PBEsol ΔSCF on r2SCAN geometries gives Si on Ga's site next to interstitial F in wurtzite GaN (P63mc) (charge 0, atom: N with 1 Si at 1.83 Å, 3 Ga at 1.95 to 2.09 Å and 1 F at 2.30 Å, 1.8 Å from the defect) (remark: such values missed their lab check) a N 1s core-level shift relative to the perfect crystal of 0.05 eV.

r2SCAN ΔSCF on r2SCAN+rVV10 geometries predicts that an N atom (bonded to 2 C and Hf; accepting an H bond from O) of intact adsorbed HfCp(NMe2)3 on a-HfO2 (6.7 OH/nm²) (adsorbed at an areal density of 0.84/nm²) (remark: not checked against measurements; one small patch, and a learned potential made the glass; at best metastable, as a reacted form is lower; a bond of the surface opens) has a N 1s core-level shift (CLS) from the N site with 2 C and one Hf as bonded neighbors in gas-phase Hf(C5H5)(NMe2)3 of -0.12 eV, an initial-state N 1s CLS (ref.: N bonded to 2 C and Hf in gas-phase HfCp(NMe2)3) of 0.81 eV and a N 1s XPS shift, final-state part (ref. N bonded to 2 C and 1 Hf in HfCp(NMe2)3 gas) of -0.93 eV.

HSE06 ΔSCF on r2SCAN+rVV10 geometries predicts that an N atom (bonded to 2 C, and to Si of the surface) of intact adsorbed imidazole on dried a-SiO2 with strained, exposed Si atoms and 1.4 free OH groups per nm² (adsorbed at an areal density of 0.69/nm²) (remark: not checked against measurements; one small patch, and a learned potential made the glass; the surface is metastable, as it has a lower form) has a core-level N 1s binding-energy shift (relative to N bonded to 2 C in gaseous imidazole) of 2.72 eV.

HSE06 ΔSCF on r2SCAN+rVV10 geometries gives an N atom (in H6HfN3; bonded to 2 H and Hf; accepting an H bond from N; one of 3 alike) of the adsorbed product of the step N-Hf(NH2)2(NEtMe)* + NH3 → N-Hf(NH2)3* + HNEtMe (earlier: Hf(NEtMe)4 binds at N-H and loses NEtMe as HNEtMe, then NH3 replaces the grafted group's NEtMe with NH2, releasing HNEtMe (twice)) on β-Si3N4(0001) with 6.0 NH2 and 6.0 NH per nm² (coverage 0.67 per nm²) (remark: not checked against measurements; the product may have lower forms) a N 1s binding energy shift relative to N bonded to 3 H in gas-phase NH3 of -4.23 eV.

PBEsol ΔSCF on r2SCAN geometries predicts that substitutional Hf on the Al site (Hf_Al) in AlN (charge +1, atom: N with 3 Al at 1.91 Å and 1 Hf at 2.05 Å, 2.0 Å from the defect) (remark: such values missed their lab check) has a N 1s core-level shift relative to the perfect crystal of 0.75 eV.

HSE06 ΔSCF predicts that an N atom (bonded to 3 Si at 1.78 to 1.84 Å; 2.4 Å from the defect's centre; 2.5 Å into the amorphous Si3N4 from the interface) at an N vacancy (charge -1; 3.3 Å into the amorphous Si3N4 from the interface) in a stack of Si3N4 film on the Si(001) substrate (remark: atoms' shifts narrowly missed their lab check; one small model of the interface) has a N 1s core-level shift with respect to the mean binding energy in the interior of a-Si3N4 without the defect of -0.55 eV.

RPBE ΔSCF on r2SCAN+rVV10 geometries predicts that an N atom (bonded to 2 C and Si) of intact adsorbed trimethyl(pyrrolidino)silane on Ru(0001)-p(2×2)-O (θ = 1/4, hcp sites) (adsorbed at an areal density of 0.99/nm²) (remark: not checked against measurements) has a core-level N 1s binding-energy shift (relative to N bonded to 2 C and Si in gaseous SiMe3(NC4H8), after adding the adsorbate-free surface's work function) of -0.19 eV.

HSE06 ΔSCF predicts that an N atom (bonded to 1 H at 1.02 Å and 2 Si at 1.74 to 1.75 Å; 2.1 Å from the defect's centre; 2.0 Å into the amorphous Si3N4 from the interface at the Ga face (0001) of GaN) at an N vacancy (charge +1; 3.7 Å into the amorphous Si3N4 from the interface at the Ga face (0001) of GaN) in a stack of GaN/Si3N4 heterostructure formed on the polar surfaces of GaN (remark: atoms' shifts narrowly missed their lab check; one small model of the interface; includes a wider rearrangement of the stack; includes this model's interface dipole) has a N 1s binding energy minus its average over interior sites of the GaN without the defect of 0.88 eV.

PBEsol ΔSCF on r2SCAN+rVV10 geometries gives an N atom (bonded to 2 H and N, and to Ga of the surface; donating 2 H bonds to O) of intact adsorbed N2H4 on a-InGaZnO4 (6.9 OH/nm²) (adsorbed at an areal density of 0.86/nm²) (remark: not checked against measurements; one small patch, and a learned potential made the glass; the surface is metastable, as it has a lower form) a chemical shift ΔEb of the nitrogen 1s binding energy relative to nitrogen bonded to 2 hydrogen atoms and to nitrogen in N2H4 vapour of -0.96 eV.

HSE06 ΔSCF on r2SCAN geometries gives a N vacancy (V_N) in BN (#216) (charge +3, atom: N with 4 B at 1.46 to 1.64 Å, 2.5 Å from the defect) (remark: such values missed their lab check) a N 1s core-level shift relative to the perfect crystal of 2.19 eV.

r2SCAN ΔSCF on r2SCAN+rVV10 geometries gives an N atom (in C10H24MoN3; bonded to 2 C and Mo; accepting an H bond from O) of the adsorbed product of the step O-H* + Mo(NtBu)2(NMe2)2 → O-Mo(NtBu)2(NMe2)* + HNMe2 on hydroxylated alpha-phase Al2O3 (0001) with 15.3 × 10¹⁴ bridging OH groups per cm² (adsorbed at an areal density of 0.73/nm²) (remark: not checked against measurements; the product may have lower forms) a core-level N 1s binding-energy shift (relative to N bonded to 2 C and Mo in gaseous Mo(NtBu)2(NMe2)2) of -0.27 eV, an initial-state part of the N 1s shift (relative to N bonded to 2 C and Mo in gaseous Mo(NtBu)2(NMe2)2) of 0.41 eV and a final-state (screening) part of the N 1s shift (relative to N bonded to 2 C and Mo in gaseous Mo(NtBu)2(NMe2)2) of -0.68 eV.

r2SCAN ΔSCF on HSE06 geometries predicts that an N atom (bonded to 1 H at 1.01 Å and 2 Si at 1.70 to 1.74 Å; 5.1 Å from the defect's centre; 2.9 Å into the amorphous Si3N4 from the interface) at an N vacancy (charge -3; 5.8 Å into the amorphous Si3N4 from the interface) in a stack of SiO2/Si3N4 (remark: atoms' shifts narrowly missed their lab check; one small model of the interface; atoms move off their sites) has a N 1s core-level shift with respect to the mean binding energy in the interior of a-Si3N4 without the defect of -0.26 eV.

HSE06 ΔSCF on r2SCAN geometries predicts that substitutional N on the C site next to an interstitial F atom (N_C–F_i) in 4H-SiC (#186) (4H polytype, charge 0, on the C site with 4 Si at 1.89 Å, atom: N with 4 Si at 1.82 to 2.02 Å and 1 F at 2.21 Å, part of the defect) (remark: such values missed their lab check) has a N 1s binding energy minus that of nitrogen substituting for carbon in charge state +1 of -0.98 eV.

PBEsol ΔSCF on r2SCAN geometries gives an N atom (bonded to 4 Ti at 1.95 to 2.12 Å; 2.2 Å from the defect's centre; in the electrode's outer plane) at a Ti vacancy (in the electrode's outer plane) in a stack of m-phase HfO2(010) film between TiN(001) contacts (remark: atoms' shifts narrowly missed their lab check; one small model of the interface; the stack has a lower, rebuilt form) a ΔEB(N 1s) relative to the same atom in the defect-free system of -0.66 eV, an initial-state part of the defect-induced N 1s BE shift (same atom, with vs. without the defect) of -0.61 eV and a final-state contribution to the N 1s core-level shift relative to the same atom without the defect of -0.05 eV.

r2SCAN ΔSCF on HSE06 geometries predicts that an N atom (bonded to 1 H at 1.01 Å and 3 Ga at 1.96 to 1.97 Å; bonded to the added H; 1.3 Å into the GaN from the interface at the N face (000-1) of GaN) at interstitial H (charge +1; 2.3 Å into the GaN from the interface at the N face (000-1) of GaN) in a stack of Al2O3 on (0001)-oriented GaN (remark: atoms' shifts narrowly missed their lab check; one small model of the interface; the glass has partly ordered) has a N 1s binding energy minus its average over interior sites of the GaN without the defect of 0.91 eV.

PBEsol ΔSCF on HSE06 geometries predicts that an N atom (bonded to 3 Si at 1.73 to 1.86 Å; 3.0 Å from the defect's centre; 3.9 Å into the amorphous Si3N4 from the interface at the N face (000-1) of Al0.25Ga0.75N) at an N vacancy (charge +2; spin moment 1 μB; 1.8 Å into the amorphous Si3N4 from the interface at the N face (000-1) of Al0.25Ga0.75N) in a stack of Al0.25Ga0.75N/Si3N4 heterostructure formed on the polar surfaces of Al0.25Ga0.75N (remark: atoms' shifts narrowly missed their lab check; one small model of the interface; the mean of any spin-split line) has a ΔEB(N 1s) relative to the same atom in the defect-free system of 0.97 eV.